Computed values

When Zr₂Ge₂TeO (#99) (at 5 GPa) is calculated with PBE, the change in volume is -4.473 %.

We ran PBEsol on paraelectric LiNbO₃ (at 1.5 GPa) and found that its change in volume is -0.952 %.

We ran PBE+D3(BJ) on WMoSe₃Te (#156) (at 4.5 GPa) and found that its change in volume is -6.545 %.

When VMoSe₃S (#156) (at 1 GPa) is calculated with PBE+D3(BJ), the change in volume is -1.993 %.

When Li₂NiCo₃O₈ (#160) (at 3 GPa) is calculated with PBE, the change in volume is -2.104 %.

We ran rev-vdW-DF2 on 2H-MoTe₂ (at 0.5 GPa) and found that its change in volume is -1.308 %.

We ran PBEsol on ZrNb₂N₃ (#164) (at 8 GPa) and found that its change in volume is -2.420 %.

We ran PBEsol on HfZr (P-6m2) (at 1.5 GPa) and found that its change in volume is -1.363 %.

When HfZrO₄ (#115) (at 4 GPa) is calculated with PBE, the change in volume is -2.230 %.

When Ba2Zr6BCl17 (I4/m) (at 1 GPa) is calculated with PBEsol, the change in volume is -4.717 %.

We ran PBEsol on FeAlO₃ (#155) (at 4 GPa) and found that its change in volume is -1.828 %.

We ran LDA on Sc₂GaAlO₆ (#187) (at 16 GPa) and found that its change in volume is -6.246 %.

When LuNbO₄ (#115) (at 4 GPa) is calculated with r²SCAN, the change in volume is -2.035 %.

We ran PBEsol on In₄GaAl₂P₇ (#160) (at 0.5 GPa) and found that its change in volume is -0.663 %.

When MnNiAsBr (#156) (at 4 GPa) is calculated with PBEsol, the change in volume is -5.903 %.

When TaNbVN₃ (#156) (at 6 GPa) is calculated with PBEsol, the change in volume is -1.663 %.